Calculated properties

a hydrogen-like model (on r2SCAN+rVV10's band mass) run on Ba3BiAs (space group P21/c), Se on As's site (remark: a hydrogen-like estimate) finished: defect's deepest level by HSE06, from the nearer band edge = 0.01 eV, Se's donor level below the conduction-band bottom, by HSE06 = 0.01 eV
a hydrogen-like model (on r2SCAN's band mass) run on Cd2ZnO3 (space group Imm2), La on Cd's site (remark: a hydrogen-like estimate) finished: defect's deepest level by HSE06, from the nearer band edge = 0.01 eV, La's donor level below the conduction-band bottom, by HSE06 = 0.01 eV
a hydrogen-like model (on r2SCAN's band mass) run on Cd₃(BO₃)₂ (space group P-1), substitutional fluorine on the oxygen site (remark: a hydrogen-like estimate) finished: defect's deepest level by HSE06, from the nearer band edge = 0.06 eV, dopant donor level below the conduction-band bottom, by HSE06 = 0.06 eV
a hydrogen-like model (on r2SCAN+rVV10's band mass) run on Mg₄Sc₅In₃S₁₆ (space group P1), substitutional fluorine on the sulfur site (remark: a hydrogen-like estimate) finished: defect's deepest level by HSE06, from the nearer band edge = 0.03 eV, F's donor level below the conduction-band bottom, by HSE06 = 0.03 eV
a hydrogen-like model (on r2SCAN+rVV10's band mass) run on Ga₇As₃O₁₈ (space group P2₁/c), substitutional hafnium on the gallium site (remark: a hydrogen-like estimate) finished: defect's deepest level by HSE06, from the nearer band edge = 0.02 eV, Hf's donor level below the conduction-band bottom, by HSE06 = 0.02 eV
a hydrogen-like model (on r2SCAN's band mass) run on NbVO₅ (space group Pnma), substitutional fluorine on the oxygen site (remark: a hydrogen-like estimate) finished: defect's deepest level by HSE06, from the nearer band edge = 0.00 eV, dopant donor level below the conduction-band bottom, by HSE06 = 0.00 eV
the study of a defect in HSE06 (with r2SCAN's lattice and size correction) run on Ga₃AlP₄ (space group I-42m), substitutional hafnium on the gallium site finished: defect's deepest level by HSE06, from the nearer band edge = 0.60 eV, Hf's donor level below the conduction-band bottom, by HSE06 = 0.60 eV
a hydrogen-like model (on r2SCAN+rVV10's band mass) run on SrCaS₂ (space group P4/mmm), substitutional chlorine on the sulfur site (remark: a hydrogen-like estimate) finished: defect's deepest level by HSE06, from the nearer band edge = 0.04 eV, dopant donor level below the conduction-band bottom, by HSE06 = 0.04 eV
a hydrogen-like model (on r2SCAN+rVV10's band mass) run on Cd₂GeSiAs₄ (space group I-4), substitutional antimony on the silicon site (remark: a hydrogen-like estimate) finished: defect's deepest level by HSE06, from the nearer band edge = 0.00 eV, Sb's donor level below the conduction-band bottom, by HSE06 = 0.00 eV
the study of a defect in HSE06 (with r2SCAN's lattice and size correction) run on Cs₂Rb₃Sr₂Ta₂O₈F₃ (space group C2), substitutional barium on the rubidium site finished: defect's deepest level by HSE06, from the nearer band edge = 0.33 eV, dopant donor level below the conduction-band bottom, by HSE06 = 0.33 eV
a hydrogen-like model (on r2SCAN's band mass) run on Mg₄ZnO₅ (space group Cmmm), substitutional aluminum on the magnesium site (remark: a hydrogen-like estimate) finished: defect's deepest level by HSE06, from the nearer band edge = 0.03 eV, Al's donor level below the conduction-band bottom, by HSE06 = 0.03 eV
the study of a defect in HSE06 (with r2SCAN's lattice and size correction) run on Ba3Sr3Be2O8 (space group C2), F on O's site finished: defect's deepest level by HSE06, from the nearer band edge = 0.23 eV, dopant donor level below the conduction-band bottom, by HSE06 = 0.23 eV